{"formula": "ordered Ta₁.₅Nb₀.₅Ga", "sg": "Amm2", "xc": "N12", "formation energy [eV atom⁻¹]": -0.19}
{"formula": "BaIn₆Pt₄", "sg": "P6̄m2", "case": "lead on the indium site (12-fold site), 1/18 substitution", "xc": "HSE06", "DOS within ~0.4 eV of EF [states/eV per atom]": 0.294}
{"formula": "FeSc₆Zn₅", "sg": "Immm", "xc": "MACE-MPA-0 (machine-learned potential)", "softest optical mode frequency at q = 0 (negative if unstable) [1/cm]": 54.12}
{"formula": "(101̄0)-oriented In₃Sb₂ surface", "sg": "P3̄m1", "case": "d_slab = 17.0 Å", "xc": "LDA", "DOS within ~0.2 eV of EF [states/eV per atom]": 0.255}
{"formula": "Ti4MoN4", "sg": "I4/m", "case": "(001) surface, 8.4 Å film", "xc": "r2SCAN+SOC", "vacuum work function [eV]": 3.05}
{"formula": "Ta2Nb5Co6", "sg": "R-3m", "case": "(10-11) surface, 4.2 Å film", "xc": "PBEsol", "surface energy σ [J m⁻²]": 3.13}
{"formula": "FeIr₂", "sg": "P2₁/m", "case": "neutral iridium-site vacancy (next to 6 Fe and 6 Ir), cell size N_atoms = 24", "xc": "vdW-DF-cx", "DOS within ~0.4 eV of EF [states/eV per atom]": 1.093, "spin polarisation of the electronic states near the Fermi level [%]": -1.83, "net spin magnetic moment per cell [μB]": 0.708, "highest spin magnetic moment among all atomic sites [μB]": 2.475}
{"formula": "GeO₈SiTaY", "sg": "I4̄m2", "xc": "PBEsol", "ε∞ (isotropic average)": 4.324, "orientationally averaged refractive index in the long-wavelength limit": 2.079, "Δn (ne − no)": 0.137}
{"formula": "(112̄0)-oriented wurtzite CdO surface", "case": "d_slab = 3.6 Å", "xc": "PBEsol+D3", "electron affinity (EA) [eV]": 4.82}
{"formula": "(001)-oriented O₆Rh₂W surface", "sg": "P4₂/mnm", "case": "d_slab = 9.0 Å", "xc": "r²SCAN", "remark": "doubtful: the gap is so narrow that the bands may be crossed or inverted", "computed minimum direct band gap [eV]": 0.173}
{"formula": "(101)-oriented AsCoNb₄ surface", "sg": "P4/mcc", "case": "d_slab = 7.8 Å", "xc": "rMS-RPBEl", "DOS within ~0.2 eV of EF [states/eV per atom]": 0.888}
{"formula": "BiOSc₂", "sg": "P4/nmm", "case": "neutral scandium-site vacancy (10-fold site), 32-atom cell, chemical potentials of the pure elements", "xc": "HSE06", "remark": "doubtful: it includes the strain energy of another functional's geometry", "ΔEf [eV]": 0.84}
{"formula": "BaCuScSeTe₂", "sg": "Cmc2₁", "xc": "MACE-MPA-0 (machine-learned potential)", "GH [GPa]": 21.35, "Hill Young's modulus EH [GPa]": 54.11, "highest Γ-point phonon frequency of the simulation cell [1/cm]": 208.7, "E_mix (ref. BaScCuTe₃ and BaScCuSe₃, both Cmcm) [meV per atom]": 11.64, "VRH Poisson's ratio": 0.267, "polycrystalline P-wave velocity [km s⁻¹]": 3.451}
{"formula": "(010)-oriented ordered AlAs₀.₄Sb₀.₆ surface", "sg": "Cm", "case": "d_slab = 4.2 Å", "xc": "PET-OMat-S (machine-learned potential)", "surface energy σ [J m⁻²]": 0.48}
{"formula": "BiCa₂OSbSr₂", "sg": "I4mm", "xc": "vdW-DF3-opt2", "effective mass of electrons [m₀]": 0.19}
{"formula": "(112̄0)-oriented O₃SnSr surface", "sg": "R3̄c", "case": "d_slab = 8.6 Å", "observed": "O3SnSr (Pnma): optical gap 3.88 eV (298 K, direct allowed, undoped sample, UV-visible absorption)", "xc": "HISS", "computed Eg [eV]": 3.85}
{"formula": "(001)-oriented KLiO surface", "sg": "Cmce", "case": "d_slab = 12.8 Å", "xc": "HLE16", "electron affinity (EA) [eV]": 1.63}
{"formula": "(001)-oriented ordered Sc₀.₇₅Al₀.₂₅N surface", "sg": "Pmmn", "case": "d_slab = 12.3 Å", "xc": "r²SCAN", "computed Eg [eV]": 0.86}
{"formula": "(111)-oriented δ-Cr surface", "case": "d_slab = 5.5 Å", "observed": "Cr (bcc, Im-3m): mean surface energy 2.2 J/m²", "xc": "HSE06", "remark": "doubtful: it includes the strain energy of another functional's geometry", "surface energy σ [J m⁻²]": 3.70}
{"formula": "Ga₂In₆O₈Pt", "sg": "Fm3̄m", "case": "lead on the gallium site, 1/4 substitution", "xc": "r²SCAN", "unit cell dimension a [angstrom]": 10.16, "⟨dNN⟩ (dopant site, 4-fold coordination) [angstrom]": 2.386, "atomic volume change ΔΩ/Ω0 [%]": 3.966}
{"formula": "(110)-oriented CuTiZr₂ surface", "sg": "P4/mmm", "case": "d_slab = 4.3 Å", "xc": "r²SCAN", "computed Eg [eV]": 0.00}
{"formula": "AuCoInNi₅", "sg": "Immm", "xc": "PBEsol", "average volume per atom [A^3/atom]": 12.4}
{"formula": "(100)-oriented β-BiF₃ surface", "case": "d_slab = 13.0 Å", "xc": "PBEsol", "electron affinity (EA) [eV]": 3.08}
{"formula": "(001)-oriented NbTi₅Zn₆ surface", "sg": "Immm", "case": "d_slab = 5.9 Å", "xc": "PBEsol+DMFT", "maximum long-time d-shell magnetic moment in the paramagnetic phase [μB]": 0.862, "largest instantaneous d-shell moment m_inst [μB]": 1.927, "quasiparticle mass enhancement": 1.502}
{"formula": "6R-S₂Ta", "case": "chromium on the tantalum site (site 1 of 2), 1/8 substitution", "xc": "SevenNet-0 (machine-learned potential)", "remark": "doubtful: it includes the strain energy of another functional's geometry", "energy of substitution [eV]": 1.02}
{"formula": "trirutile F₆GeLi₂", "case": "platinum on the lithium site, 1/8 substitution", "xc": "HSE06", "computed maximum bandgap in the neighbourhood of the Fermi energy [eV]": 2.485, "computed HOMO-LUMO gap [eV]": 2.485, "net spin magnetic moment per cell [μB]": 1, "highest spin magnetic moment among all atomic sites [μB]": 0.763}
{"formula": "(100)-oriented AgS₂Sb surface", "sg": "P4mm", "case": "d_slab = 5.5 Å", "xc": "r²SCAN", "electron affinity (EA) [eV]": 4.05}
{"formula": "IrSrZn₂", "sg": "P6₃/mmc", "case": "gold on the zinc site, 1/16 substitution", "xc": "PET-OMat-S (machine-learned potential)", "energy of substitution [eV]": 0.03}
{"formula": "Ge₃Si₂Sn", "sg": "P4̄m2", "xc": "CAM-B3LYP", "computed maximum bandgap in the neighbourhood of the Fermi energy [eV]": 3.141, "computed HOMO-LUMO gap [eV]": 3.141}
{"formula": "Fe₄MnNi₂Pt", "sg": "Cm", "xc": "PET-OMat-S (machine-learned potential)", "softest optical mode frequency at q = 0 (negative if unstable) [1/cm]": 52.58}
{"formula": "LaO₈Si₂Ta", "sg": "I4̄", "case": "chlorine on the oxygen site (site 2 of 2), 1/32 substitution", "xc": "vdW-DF2", "computed maximum bandgap in the neighbourhood of the Fermi energy [eV]": 2.782, "computed HOMO-LUMO gap [eV]": 0.321}
{"formula": "Ag₃Mg₄Rh", "sg": "P4/mmm", "xc": "HSE06", "DOS within ~0.4 eV of EF [states/eV per atom]": 0.253}